DFT results

* amorphous InGaZnO4 of low density (5.53 g/cm³), Zn atom (bonded to 4 O and 1 H; to 4 O without the defect; 2.02 Å from the defect) at interstitial H (charge -1; as H on metal; nearest metals Ga at 1.6 Å, Zn at 2.0 Å, Ga at 2.6 Å, Zn at 3.1 Å and In at 3.2 Å): LAK on r2SCAN geometries (remark: such values missed their lab check; a learned potential made the glass; usually not the lowest form at this charge) ⁶⁷Zn C_Q -23.3 MHz